Calculated properties

* CsZn2GeP3 [Ama2, No. 40]: DFT (r2SCAN) formation energy -0.4 eV/atom